Computed values

At the PBEsol level, Ru2IrCo3Ni2 (Pmmm) (+1.5% biaxial strain in the (001) plane, other dimensions held) (remark: doubtful) shows an energy relative to the unstrained structure of 8.976 meV atom⁻¹. At the r²SCAN level, BaCaTi₂O₆ (Pmm2, #25) (+2.4% biaxial strain in the (100) plane) shows an energy relative to the unstrained structure of 7.750 meV atom⁻¹ and an average in-plane stress (σ_xx + σ_yy)/2 (tensile > 0) of 3.862 GPa.